Calculated properties

montroydite (mercury(II) oxide) [Pnma], mercury-site cobalt, 1 in 16 | r2SCAN+rVV10 | total magnetic moment per cell 3 Bohr magnetons | maximum local spin moment 2.474 Bohr magnetons